DFT results

compound; symmetry; theory; remark; electron effective mass [m_e]
monoclinic Sn2SSe3; P2/m; rev-vdW-DF2; doubtful; 0.31